Simulation summary

optPBE-vdW gives the (110) LaYPdCu surface in F-43m, #216 (7.5 Å thick) an electron work function of 3.27 eV.